Computed values

AgZnInS3 (Cm); an optimally tuned hybrid (PBE-based, with a spin-orbit correction); calculated Eg,dir − Eg,fund (OT hybrid functional): 0.01 eV
Ba2ZnMoO6 (Fm-3m); r²SCAN; G-modulus: 63 GPa; modulus of elasticity: 165 GPa
Sr24Ca7GeO32 (R3m); r²SCAN; D_calc: 4.67 g/cm3; E_compound − E_competing phases: 56 meV per atom; cohesive energy (E_coh): 5.32 eV/atom
strontium aluminate (SrAl2O4) (P21/c), (100) facet; r²SCAN; surface energy σ: 1.3 J/m²
zincblende aluminum arsenide; r²SCAN; B0: 76 GPa; vs experiment: bulk modulus = 77 GPa (zincblende)
Sc8C3N (R-3m); r2SCAN+rVV10; G-modulus: 60 GPa; modulus of elasticity: 149 GPa
Y5SnTe4 (I4/m); r²SCAN; G-modulus: 33 GPa; modulus of elasticity: 84 GPa
Ti9SnO20 (C2/m), Pd_Ti center; the study of a defect (r2SCAN, against HSE06's band edges); defect formation energy at mid-gap under the most favorable growth conditions: 0.89 eV
(01-12) Sc3Hf5N8 surface (R-3m); r²SCAN; surface energy σ: 1.6 J/m²
Ag2HgSiTeS3 (Cm), (221) surface; HSE06, as a correction to r2SCAN+rVV10 (remark: a learned potential puts a cut that couldn't be used 0.09 J/m² lower); IP (HSE06): 5.90 eV; EA (HSE06, most stable surface): 4.69 eV
Sc5Ag3 (P4/mmm); r²SCAN; mean atomic volume: 21 A^3/atom
Ho5In2Te2 (Cmce); r²SCAN; G-modulus: 33 GPa; modulus of elasticity: 85 GPa
SrAu2O4 (I41/a); r²SCAN; D_calc: 9.21 g/cm3; E_compound − E_competing phases: -219 meV per atom; cohesive energy (E_coh): 4.07 eV/atom
chalcopyrite zinc silicon arsenide, Cu_i center; r2SCAN, against HSE06's band edges; donor energy level below the bottom of the conduction band: 0.28 eV; deepest defect level measured from the nearest band edge: 0.28 eV; acceptor ionization energy ΔEA from the valence band edge: 1.59 eV
(0001) GeAs2Se4 surface (R-3m); HSE06, as a correction to r2SCAN+rVV10; IP (HSE06): 4.99 eV; EA (HSE06, most stable surface): 4.27 eV
BaY2O2 (I4/mmm); r2SCAN+rVV10; total magnetic moment per atom: 0.0 μB per atom